gas-phase ion-pair formation e⁻ + Sc(NH2)(NEtMe)2 → Sc(NH2)(NEtMe)⁻ + NEtMe⁺ (rearranged) + e⁻
functional: PBE0-D3(BJ)//ωB97X-D3(BJ)
remark: not checked against measurements
thermochemical threshold at 0 K: 8.34 eV

the gas-phase dissociative ionization e⁻ + Hf(OMe)4(PMe3) → Hf(OMe)3(PMe3) + OCH3⁺ (rearranged) + 2 e⁻
functional: PBE0-D3(BJ)//ωB97X-D3(BJ)
remark: not checked against measurements
thermochemical threshold at 0 K: 12.14 eV